The band of the bend of CH bonded to two O (mixed with the antisymmetric O-C stretch of CH bonded to two O; the higher in wavenumber of 2 such; one mode per cell) at the reacting site after the step O-Ru(C5H5)* + HCOOH → O-Ru(O2CH)* + CpH (earlier: RuCp2 binds at O-H and loses Cp as CpH) on hydroxylated (101) face of α-cristobalite SiO2 with 4.9 OH nm⁻² present as single silanols (cell area 1.6 nm²) was studied in r2SCAN+rVV10 (remark: such values missed their lab check in r2SCAN+rVV10; the product may have lower forms), where its harmonic vibrational wavenumber ν̃ equals 1301 cm^-1 and its harmonic band position after H → D exchange equals 977 cm^-1.